Formula	Space group	Case	Functional	WF [eV]
palladium zinc antimonide Pd8Zn2Sb	C2/m, monoclinic	(110) face, 11.6 Å thick	r²SCAN	4.55
PdSn	-	(110) film, about 10 Å thick, with Pb for the outermost Sn	PBEsol	4.25
Zr-Ni-Al compound ZrNi5Al4	P4/mmm, tetragonal	(110) face, 8.2 Å thick	r²SCAN+rVV10	4.48
Y-Zr-Cu-Ga compound YZrCu2Ga2	P-6m2, hexagonal	(11-20) face, 6.4 Å thick	vdW-DF2	4.42